Simulation summary

We ran r2SCAN ΔSCF on r2SCAN+rVV10 geometries on a surface Mo atom (bonded to 10 Mo, and to S of the adsorbate; 0.1 Å above the adsorbate-free surface's top heavy atom; one of 2 alike) beside intact adsorbed EtSH on bare Mo(110) (coverage 0.89 per nm²) (remark: its lab check passed, but had no case like this; at best metastable, as a reacted form is lower) and found that its core-level Mo 3d5/2 binding energy (from the Fermi level, calibrated to one measured line) is 227.72 eV, its core-level Mo 3d5/2 binding-energy shift (relative to the substrate's own line) is -0.17 eV, its initial-state part of the Mo 3d5/2 shift (relative to the substrate's own line) is -0.07 eV and its final-state (screening) part of the Mo 3d5/2 shift (relative to the substrate's own line) is -0.10 eV.